Computed values

* Ag<sub>5</sub>Si<sub>3</sub> [C2/m]: DFT-PBEsol atomic volume 16.7 Å3/atom
* Lu<sub>3</sub>PtAu<sub>2</sub> [P4/mmm]: DFT-PBEsol atomic volume 20.5 Å3/atom